Computed values

tetragonal YGe2NbO8 (I-4) by r2SCAN meta-GGA (remark: doubtful) → hole effective mass m_h* harmonically averaged over directions 1.570 m₀
Al8Te2Se5S (Pm) by PBE+D3(BJ) → hole effective mass m_h* harmonically averaged over directions 0.411 m₀
Mg3Zn5O8 (Pm), +2% uniaxial strain along [001] by DFT-LDA → hole effective mass m_h* harmonically averaged over directions 0.712 m₀, E_strain 1.636 meV per atom, uniaxial stress σ (positive in tension) 2.407 GPa
trigonal Ta2Zn4O9 (P-3c1), (0001) biaxial strain, ε = -1% by r2SCAN meta-GGA → hole effective mass m_h* harmonically averaged over directions 1.471 m₀, E_strain 2.429 meV per atom, avg. in-plane stress (+ = tension) -3.480 GPa
cubic Cr2ZnS4 (Fd-3m), same cell size and shape as CdCr2S4 by r2SCAN+rVV10 → hole effective mass m_h* harmonically averaged over directions 4.126 m₀, highest spin moment of any atom 2.844 μ_B
orthorhombic AlGa2As3 (Imm2) by rSCAN → hole effective mass m_h* harmonically averaged over directions 0.168 m₀
orthorhombic SiO2 (Pna2_1), (001) biaxial strain, ε = +3% by PBE+D3(BJ) (remark: doubtful) → hole effective mass m_h* harmonically averaged over directions 1.786 m₀
TiO2-II (Pbcn), ε_[001] = +1%, uniaxial by GFN1-xTB (tight binding) → hole effective mass m_h* harmonically averaged over directions 1.138 m₀, E_strain 0.637 meV per atom, uniaxial stress σ (positive in tension) 2.179 GPa [experimental value: unstrained TiO2 (anatase, I41/amd): hole mass 0.8 m_e (298 K)]
rhombohedral InKS2 (R-3m), (0001) biaxial strain, ε = +0.75% by DFT (PBE) → hole effective mass m_h* harmonically averaged over directions 0.697 m₀
monoclinic SnGe3Se3Te (Pm), ε_[010] = -0.75%, uniaxial by rev-vdW-DF2 → hole effective mass m_h* harmonically averaged over directions 0.320 m₀, E_strain 0.301 meV per atom, uniaxial stress σ (positive in tension) -0.361 GPa
tetragonal HfZrSr2O6 (P4/mbm) by DFT (PBEsol) (remark: doubtful) → hole effective mass m_h* harmonically averaged over directions 2.603 m₀
defect chalcopyrite CdGa2Se4 (I-4) by DFT (PBE) → hole effective mass m_h* harmonically averaged over directions 0.321 m₀